## 1L WSe2 covered by amorphous HfO2, W atom (bonded to 5 Se at 2.49 to 2.54 Å and 1 W at 3.09 Å; 2.5 Å from the defect's centre; 3.1 Å into the monolayer WSe2 from the interface) at a Se vacancy (charge -1; spin moment 1 μB; 1.6 Å into the monolayer WSe2 from the interface) in a stack
r2SCAN ΔSCF on HSE06+D3(BJ) geometries results
remark: atoms' shifts narrowly missed their lab check; one small model of the interface; the mean of any spin-split line
core-level W 4f binding-energy shift (relative to the mean line inside the monolayer WSe2 without the defect): -0.62 eV

## 2H-WSe2 (No. 194), (H_i–V_Se) defect complex, 2H polytype, at the measured lattice, charge +1, atom: W with 1 H at 2.05 Å and 5 Se at 2.51 to 2.53 Å, 2.0 Å from the defect
PBEsol ΔSCF on r2SCAN geometries results
remark: such values missed their lab check, which had only other elements; less sure, as charge may have moved towards the hole
W 4f BE shift vs. pristine crystal: 0.53 eV

## InGaZnO4 (No. 10), (V_In–W_In) defect complex, Ga and Zn ordered in rows, charge 0, on the In site with 6 O at 2.15 to 2.21 Å and the In site with 6 O at 2.17 to 2.23 Å, atom: W with 6 O at 1.83 to 2.17 Å, part of the defect
PBEsol ΔSCF on r2SCAN geometries results
remark: such values missed their lab check, which had only other elements; less sure, as charge may have moved towards the hole
W 4f core-level binding energy shift relative to substitutional W on the Ga site in charge state +3: -1.15 eV

## tungstenite (WS2) (No. 194), (V_S–N_S) defect complex, 2H polytype, at the measured lattice, charge -1, atom: W with 1 N at 1.99 Å and 4 S at 2.39 to 2.41 Å, 2.0 Å from the defect
r2SCAN ΔSCF results
remark: such values missed their lab check, which had only other elements
W 4f BE shift vs. pristine crystal: -0.49 eV
W 4f initial-state CLS vs. defect-free bulk: -0.47 eV
screening contribution to the W 4f binding-energy shift with respect to the pristine crystal: -0.02 eV

## orthorhombic Hf0.5Zr0.5O2 between W(001) electrodes with 6.0 more O per nm², W atom (bonded to 1 H at 2.02 Å, 1 O at 2.05 Å and 8 W at 2.62 to 3.43 Å; bonded to the added H; in the electrode's outer plane that the polarization points towards) at H on O's site (1.1 Å outside the electrode's outer plane that the polarization points towards) in a stack
r2SCAN ΔSCF results
remark: atoms' shifts narrowly missed their lab check; one small model of the interface; the stack has a lower, rebuilt form; includes a wider rearrangement of the stack
W 4f CLS vs. the same atom with the defect absent: -0.39 eV

## monoclinic HfO2 (No. 14), (O_i–W_Hf) defect complex, charge 0, atom: W with 8 O at 1.88 to 2.47 Å, part of the defect
PBEsol ΔSCF on r2SCAN geometries results
remark: such values missed their lab check, which had only other elements
W 4f core-level binding energy shift relative to substitutional W on the Hf site in charge state +2: -0.74 eV

## bixbyite In2O3 (No. 206), (O_i–W_In) defect complex, charge +3, on the In site with 6 O at 2.13 to 2.23 Å, atom: W with 7 O at 1.87 to 2.06 Å, part of the defect
HSE06 ΔSCF on r2SCAN geometries results
remark: such values missed their lab check, which had only other elements
W 4f core-level binding energy shift relative to substitutional W on the In site in charge state +3: 0.06 eV